DFT results

compound	space group	theory	hole mass (harmonic mean over directions) [m_e]
NaCuS	P4/nmm	DFT-LDA	0.308